Calculated properties

[rev-vdW-DF2] Cu(111) (clean surface), ordered monolayer of the sulfonic acid C4H10O3S (R-SO3H → RSO3* + ½ H2, R = butyl), 4.55 molecules per nm², 1 per cell (remark: not checked against measurements): ΔE_rxn per molecule (vs uncoated surface + gas, negative if favourable) = -1.23 eV, area-normalized reaction energy with respect to the uncoated substrate and the vapor (negative values favorable) = -5.6 eV/nm², work function of the bare surface = 5.07 eV
[r2SCAN+rVV10 on rev-vdW-DF2 geometries] H-passivated Si(111) surface with one H per top-layer Si, ordered monolayer of the alkyne C12H5F17 (Si-H* + R-C≡CH → Si-CH=CHR*, R = 1H,1H,2H,2H-perfluorodecyl), 3.13 molecules per nm², 2 per cell (remark: not checked against measurements): ΔE_rxn per molecule (vs uncoated surface + gas, negative if favourable) = -2.96 eV
[r2SCAN+rVV10 on rev-vdW-DF2 geometries] Co(0001) (clean surface), ordered monolayer of the alkyne C14H26 (R-C≡CH → RCC* + ½ H2, R = dodecyl), 5.44 molecules per nm², 2 per cell (remark: not checked against measurements): ΔE_rxn per molecule (vs uncoated surface + gas, negative if favourable) = -2.84 eV, work function of the bare surface = 5.12 eV
[optB88-vdW on rev-vdW-DF2 geometries] clean TiN(100) surface, ordered monolayer of the thiol C11H24S (R-SH → RS* + ½ H2, R = undecyl), 4.48 molecules per nm², 2 per cell (remark: not checked against measurements): ΔE_rxn per molecule (vs uncoated surface + gas, negative if favourable) = -2.51 eV
[BEEF-vdW on rev-vdW-DF2 geometries] adsorbate-free anatase TiO2(101), ordered monolayer of the thiol C11H22S (R-SH → RS* + H*, R = undec-10-enyl, H* on a surface anion), 5.17 molecules per nm², 2 per cell (remark: not checked against measurements; protons moved, so the layer isn't quite the equation's product): ΔE_rxn per molecule (vs uncoated surface + gas, negative if favourable) = -0.87 eV
[rev-vdW-DF2] unmodified HfO2(001) in the monoclinic phase, ordered monolayer of the phosphonic acid C10H6F17O3P (R-PO(OH)2 → RPO3H* + H*, R = 1H,1H,2H,2H-perfluorodecyl, H* on a surface anion), 3.79 molecules per nm², 1 per cell (remark: not checked against measurements; includes a rearrangement of the surface): ΔE_rxn per molecule (vs uncoated surface + gas, negative if favourable) = -4.14 eV, area-normalized reaction energy with respect to the uncoated substrate and the vapor (negative values favorable) = -15.7 eV/nm²
[rev-vdW-DF2] bare α-Al2O3(0001), ordered monolayer of the sulfonic acid C6H6O3S (R-SO3H → RSO3* + H*, R = phenyl, H* on a surface anion), 5.11 molecules per nm², 2 per cell (remark: not checked against measurements; includes a rearrangement of the surface): ΔE_rxn per molecule (vs uncoated surface + gas, negative if favourable) = -2.69 eV, area-normalized reaction energy with respect to the uncoated substrate and the vapor (negative values favorable) = -13.7 eV/nm²
[r2SCAN+rVV10 on rev-vdW-DF2 geometries] bare wurtzite ZnO(10-10), ordered monolayer of the thiol C8H18S (R-SH → RS* + H*, R = octyl, H* on a surface anion), 2.98 molecules per nm², 1 per cell (remark: not checked against measurements): ΔE_rxn per molecule (vs uncoated surface + gas, negative if favourable) = -2.67 eV
[rev-vdW-DF2] W(110) (clean surface), ordered monolayer of the thiol C8H18S (R-SH → RS* + ½ H2, R = octyl), 3.54 molecules per nm², 1 per cell (remark: not checked against measurements): ΔE_rxn per molecule (vs uncoated surface + gas, negative if favourable) = -2.97 eV, area-normalized reaction energy with respect to the uncoated substrate and the vapor (negative values favorable) = -10.5 eV/nm², work function of the bare surface = 5.11 eV
[optB88-vdW on rev-vdW-DF2 geometries] Ru(0001) (clean surface), ordered monolayer of the carboxylic acid C7H6O2 (R-COOH → RCOO* + ½ H2, R = phenyl), 3.97 molecules per nm², 2 per cell (remark: not checked against measurements): ΔE_rxn per molecule (vs uncoated surface + gas, negative if favourable) = -1.92 eV
[r2SCAN+rVV10 on rev-vdW-DF2 geometries] unmodified ZrO2(-111) in the monoclinic phase, ordered monolayer of the phosphonic acid C18H39O3P (R-PO(OH)2 → RPO3H* + H*, R = octadecyl, H* on a surface anion), 2.25 molecules per nm², 1 per cell (remark: not checked against measurements; protons moved, so the layer isn't quite the equation's product): ΔE_rxn per molecule (vs uncoated surface + gas, negative if favourable) = -5.12 eV
[rev-vdW-DF2] clean Cu2O(111) surface, ordered monolayer of the thiol C6H6S (R-SH → RS* + H*, R = phenyl, H* on a surface anion), 3.23 molecules per nm², 1 per cell (remark: not checked against measurements; a non-stoichiometric surface may be more stable; includes a rearrangement of the surface): ΔE_rxn per molecule (vs uncoated surface + gas, negative if favourable) = -2.11 eV, area-normalized reaction energy with respect to the uncoated substrate and the vapor (negative values favorable) = -6.8 eV/nm²
[BEEF-vdW on rev-vdW-DF2 geometries] bare monoclinic WO3(001), ordered monolayer of the phosphonic acid C10H6F17O3P (R-PO(OH)2 → RPO3H* + H*, R = 1H,1H,2H,2H-perfluorodecyl, H* on a surface anion), 1.84 molecules per nm², 1 per cell (remark: not checked against measurements; protons moved, so the layer isn't quite the equation's product): ΔE_rxn per molecule (vs uncoated surface + gas, negative if favourable) = -2.31 eV
[r2SCAN+rVV10 on rev-vdW-DF2 geometries] bare Ir(111), ordered monolayer of the thiol C12H26S (R-SH → RS* + ½ H2, R = dodecyl), 4.49 molecules per nm², 2 per cell (remark: not checked against measurements; a thicker slab probably binds a little more strongly): ΔE_rxn per molecule (vs uncoated surface + gas, negative if favourable) = -2.86 eV
[BEEF-vdW on rev-vdW-DF2 geometries] α-quartz SiO2(0001) with 9.7 geminal silanols per nm², ordered monolayer of the silanetriol C12H28O3Si (O-H* + R-Si(OH)3 → O-Si(OH)2R* + H2O, R = dodecyl), 4.87 molecules per nm², 1 per cell (remark: not checked against measurements; the silanes aren't cross-linked; includes a rearrangement of the surface): ΔE_rxn per molecule (vs uncoated surface + gas, negative if favourable) = -0.71 eV
[r2SCAN+rVV10 on rev-vdW-DF2 geometries] Ag(111) (clean surface), ordered monolayer of the thiol C12H10S (R-SH → RS* + ½ H2, R = biphenyl-4-yl), 3.97 molecules per nm², 2 per cell (remark: not checked against measurements; without the metal adatoms that real thiolates bind): ΔE_rxn per molecule (vs uncoated surface + gas, negative if favourable) = -1.57 eV